First-principles data

* sodium barium tantalum oxide (NaBa3TaO6) (space group R-3c), F dopant on an O site, growth conditions giving the lowest defect formation energy: r2SCAN with HSE06 band edges (remark: further charges may be stable) formation energy with Fermi level at valence band top (charge +1) -3.23 eV, formation energy with Fermi level at valence band top (charge 0) 1.35 eV
* ZnSnSbAs (space group Cc), (110) surface, ending in half a plane of Sb over Zn, from the bulk band edges: r2SCAN+rVV10 ionization potential 4.5 eV
* Z-phase CrNbN, (001) facet, terminated by N over Nb: r2SCAN outer atoms move out from slab middle (N) 0.00 Å
* orthorhombic lead(II) oxide, V_Pb migration, ion charge: 2, path: the easiest: HSE06 on a learned potential's paths migration barrier 0.46 eV
* BaCu2GeS4 (space group P3121), (10-12) facet, terminated by CuS2 over Ge, from the bulk band edges: r2SCAN electron affinity 3.4 eV
* baddeleyite-type hafnium oxide, Nb-vacancy pair (Nb_Hf–V_O): HSE06 transition level above valence band (0/-1) 4.61 eV, transition level below conduction band (0/-1) 1.08 eV, transition level above valence band (-1/-2) 5.38 eV, transition level below conduction band (-1/-2) 0.31 eV, transition level above valence band (-2/-3) 5.51 eV, transition level below conduction band (-2/-3) 0.18 eV
* ordered ScTe0.5Se0.5 (space group R3m), (01-15) facet, terminated by Sc over ScSe: r2SCAN work function 2.9 eV
* tin diselenide (space group R-3m), (0001) facet, terminated by Se over Sn, from the bulk band edges: r2SCAN+rVV10 ionization potential 6.2 eV
* yttrium oxytelluride (space group I4/mmm), Y monovacancy, growth conditions giving the lowest defect formation energy: r2SCAN with HSE06 band edges (remark: further charges may be stable) formation energy with Fermi level at valence band top (charge -2) 4.10 eV, formation energy with Fermi level at valence band top (charge -3) 4.70 eV
* RbZn4(BO3)3 (space group P2/c), Li dopant on a Zn site, 4g (0.49, 0.15, 0.12): r2SCAN with HSE06 band edges (remark: further charges may be stable) unpaired electrons (charge 0) 1, unpaired electrons (charge -1) 0.00
* wurtzite gallium nitride (space group P63mc), S-F pair (S_N–F_i): HSE06 (remark: the host may rearrange around S_N–F_i(+2); F_i can rearrange into a lower defect) binding energy (positive if they attract) (Fermi level at the valence band's top) 0.09 eV
* Sr6CaZr(BO3)6 (space group R-3), Li on Sr's site: r2SCAN with HSE06 band edges (remark: further charges may be stable) zero phonon line (electron capture at charge 0) 4.44 eV, relaxation energy (electron capture at charge 0) 1.40 eV, mean phonon energy (electron capture at charge 0) 83 meV, lower bound on the Huang Rhys factor (electron capture at charge 0) 16.8, classical barrier to nonradiative capture (electron capture at charge 0) 1.64 eV, emission peak if radiative (electron capture at charge 0) 3.04 eV